{"compound": "orthorhombic Cs2Sn2Cl3Br3", "space_group": "Pmm2, #25", "system": "+1.2% biaxial strain in the (001) plane", "method": "r²SCAN", "unit-cell parameter a [Å]": 5.771, "unit-cell edge length b [Å]": 8.241, "lattice parameter c [Å]": 8.024, "calculated density [g/cm³]": 3.695, "mean nearest-neighbor separation [Å]": 2.955, "d_min(Br–first shell) [Å]": 2.778}
{"compound": "orthorhombic TlGaSeTe", "space_group": "Fmmm, #69", "method": "GGA-PBEsol", "unit-cell parameter a [Å]": 6.598, "unit-cell edge length b [Å]": 11.38, "lattice parameter c [Å]": 11.72, "calculated density [g/cm³]": 7.253, "mean nearest-neighbor separation [Å]": 2.715, "d_min(Se–first shell) [Å]": 2.457}
{"compound": "V3As2Se3", "space_group": "P-62m", "method": "GGA-PBEsol", "remark": "not the ground state", "unit-cell parameter a [Å]": 7.011, "lattice parameter c [Å]": 3.200, "calculated density [g/cm³]": 6.578, "mean nearest-neighbor separation [Å]": 2.480, "d_min(V–first shell) [Å]": 2.414, "longest V–X distance (X = first-shell neighbor) [Å]": 2.680}
{"compound": "orthorhombic CsCo2F7", "space_group": "Cmmm, #65", "method": "PBE+U", "unit-cell parameter a [Å]": 6.443, "unit-cell edge length b [Å]": 13.63, "lattice parameter c [Å]": 3.931}